Computed values

Calculations on KLuP2O7 [#14] with r²SCAN yield a magnitude of the Lu quadrupole coupling constant of 763 MHz and a highest NQR transition frequency for Lu of 156 MHz.

Calculations on Sr2Pd4InSb3 [#115] with r²SCAN yield a magnitude of the In quadrupole coupling constant of 143 MHz and a highest NQR transition frequency for In of 23.8 MHz.

With r²SCAN, we obtain for Ag3TiS4 [#121] a magnitude of the S quadrupole coupling constant of 7.32 MHz and a highest NQR transition frequency for S of 3.66 MHz.

Calculations on Sc5RuIn2 [#55] with r²SCAN yield a magnitude of the In quadrupole coupling constant of 227 MHz and a highest NQR transition frequency for In of 37.6 MHz.

Calculations on SrPdSn [#62] with r²SCAN yield a magnitude of the Pd quadrupole coupling constant of 126 MHz, a highest NQR transition frequency for Pd of 37.6 MHz, an electric field gradient V_zz at Sn of -9.84 ×10²¹ V/m² and a Sn quadrupolar asymmetry parameter η_Q of 0.79.

Calculations on CaMoN3 [#12] with r²SCAN yield a magnitude of the Mo quadrupole coupling constant of 7.01 MHz and a highest NQR transition frequency for Mo of 1.98 MHz.

With r²SCAN, we obtain for Ti2TaAg [#123] a magnitude of the Ta quadrupole coupling constant of 248 MHz, a highest NQR transition frequency for Ta of 53.1 MHz, an electric field gradient V_zz at Ag of -5.67 ×10²¹ V/m² and an Ag quadrupolar asymmetry parameter η_Q of 0.00.

With r2SCAN+rVV10, we obtain for TaSbS4 [#10] a magnitude of the Sb quadrupole coupling constant of 54.7 MHz and a highest NQR transition frequency for Sb of 16.0 MHz.